[rev-vdW-DF2] adsorbed Al(CH₃)₂Cl on Mo(321) (remark: some starts fell apart, so it may be short-lived): closest Al(ads)–Mo(surf) contact = 2.70 Å, closest C(ads)–Mo(surf) contact = 2.68 Å, closest Cl(ads)–Mo(surf) contact = 2.57 Å, adsorbate Al–C bond length = 2.02 Å, adsorbate Al–Cl bond length = 2.50 Å